Simulation summary

Task: estimate the DFT-r2SCAN result for the (110) surface of NiWO4 in P2/c (3.5 Å film) (remark: not the ground state; doubtful: this method may have relaxed the cell to another structure than the given one).
Answer: ionization potential 6.77 eV

Q: What does DFT-HSE06 give for a thin film exposing the (010) face of Bi5Sb7 (thickness ≈ 13 Å, indexed as {11-20} in the underlying hexagonal cell, P substituted for the outermost Sb)?
A: The ionization potential is 4.78 eV.

Task: estimate the DFT (LDA) result for the (11-20) surface of CuGeAsS in R3m (3.8 Å film).
Answer: ionization potential 5.40 eV

Q: What does DFT-PBEsol give for the (110) facet of LaSO in Cmce (film 5.4 angstroms in thickness)?
A: The ionization potential is 3.99 eV.

Q: What does DFT-PBEsol give for the (001) surface of InGaTe3 in P21/c (11.0 Å film)?
A: The ionization potential is 5.02 eV.

Task: estimate the HISS result for the (010) facet of HgZnS2 in Pna2_1 (film 4.0 angstroms in thickness).
Answer: ionization potential 6.96 eV

Task: estimate the MS0 result for an ultrathin sheet of germanium telluride (GeTe) in P3m1 (1L).
Answer: ionization potential 5.42 eV

Q: What does DFT (LDA) give for the (11-20) surface of MgPbSnSe3 in P3m1 (8.3 Å film)?
A: The ionization potential is 5.04 eV.

Task: estimate the DFT-HSE06 result for the (11-20) facet of CsPbTlCl6 in P312 (film 3.6 angstroms in thickness).
Answer: ionization potential 7.55 eV

Task: estimate the sX-LDA result for the (100) facet of In3Al2P3As2 in Imm2 (film 8.2 angstroms in thickness).
Answer: ionization potential 5.54 eV

Q: What does DFT (LDA) give for the (10-11) facet of ilmenite-type zinc metagermanate in R-3 (film 8.2 angstroms in thickness)?
A: The ionization potential is 7.19 eV.

Task: estimate the HSE06+D3(BJ) result for an ultrathin sheet of Sn4GeSSe9 in Cm (1L) (remark: doubtful).
Answer: ionization potential 6.42 eV

Q: What does HISS give for a neutral vacancy on the Se sublattice (site 2 of 2) in a sheet of Mo4S5Se2Te (36-atom supercell) (remark: doubtful)?
A: The ionization potential is 5.80 eV.

Q: What does HISS+SOC give for the (100) facet of InGa4As5 in I-4m2 (film 6.1 angstroms in thickness)?
A: The ionization potential is 5.51 eV.

Q: What does rev-vdW-DF2 give for an ultrathin sheet of ScGeBiTe4 in R3m (1L) (remark: doubtful)?
A: The ionization potential is 5.90 eV.

Task: estimate the HSEsol result for the (11-20) surface of MgCu2Se2 in R-3m (11.7 Å film).
Answer: ionization potential 5.57 eV

Q: What does DFT-r2SCAN give for the (110) surface of GaNbO4 in I41md (7.0 Å film)?
A: The ionization potential is 8.15 eV.

Q: What does DFT-HSE06 give for the (100) facet of strontium peroxide (SrO2) in Immm (film 6.3 angstroms in thickness)?
A: The ionization potential is 3.89 eV.

Task: estimate the DFT (LDA) result for the (100) facet of Ag2ZnSiO4 in I-4 (film 4.9 angstroms in thickness).
Answer: ionization potential 5.71 eV

Q: What does HISS give for As at the Se position (site 3 of 3) in a sheet of In4Se3S (on 1 of 12 sublattice sites) (remark: doubtful)?
A: The ionization potential is 6.66 eV.

Task: estimate the N12-SX result for the (100) surface of CsPbCl2Br in P4/mbm (7.7 Å film).
Answer: ionization potential 6.43 eV

Q: What does DFT (LDA) give for an ultrathin sheet of HPbOI in C2/m (2-layer stack)?
A: The ionization potential is 5.96 eV.

Q: What does DFT-HSE06 give for the (010) surface of R-Nb2O5 in C2/m (5.7 Å film)?
A: The ionization potential is 7.41 eV.
Experimentally, Nb2O5 (phase not stated) has an ionisation energy of 7.79 eV.

Q: What does DFT-r2SCAN give for the (110) facet of Ba2MgSO6 in Fm-3m (film 8.2 angstroms in thickness)?
A: The ionization potential is 5.17 eV.